Computed values

With HSE, we obtain for SrSbO2Br (Cmcm, no. 63) a calculated least direct gap of 4.06 eV, a density of 5.28 g/cm³ and an energy above competing phases of -49 meV/atom.